Calculated properties

Q: What does r2SCAN+rVV10 give for a free-standing (101) film of 8 cation layers cut from polar orthorhombic (Pca21) HfO2 (polar axis c, at +1.5% biaxial strain, with 1 × (OH⁻ added on the positive face and H⁺ added on the negative face) per 37 Å² cell) (remark: not checked against measurements)?
A: The ECN of cation layer 7 from the P+ surface is 6.5 and the ECN of cation layer 8 from the P+ surface is 5.0.

Task: estimate the ωB97M-V//ωB97X-D3(BJ) result for the gas-phase dissociation GaBr3(thf) → GaBr2(thf) + Br (thf: tetrahydrofuran) (remark: not checked against measurements).
Answer: D_0 3.76 eV

Task: estimate the HSE06 on r2SCAN geometries result for Zn_In at the (0001) I1 stacking fault in InN (space group P63mc, No. 186) (charge state -1) (remark: not checked against measurements).
Answer: dopant segregation energy at the site closest to the fault plane, taken from the side of the polar fault with the lower dopant energy, negative values meaning segregation is favored 0.091 eV and dopant segregation energy at the most favorable site near the fault, taken from the side of the polar fault with the lower dopant energy, negative values meaning segregation is favored -0.004 eV

Task: estimate the DFT (r2SCAN) result for interstitial O in amorphous In-Ga-Zn oxide (In:Ga:Zn = 3:1:2) (at a site where it rests at charge 0 as a peroxide ion, with O bonded to Ga at 1.89 Å, In at 2.25 Å, and O bonded to In at 2.29 Å, In at 2.31 Å, Fermi level at the conduction band minimum, against ½O2) (remark: a learned potential made the glass; not checked against measurements, and a related check on crystals missed; a single hole may be bound too weakly; one site in one model; a lower form of another sort isn't counted; the holes would rather be in the valence band).
Answer: defect formation energy, q = -1 0.76 eV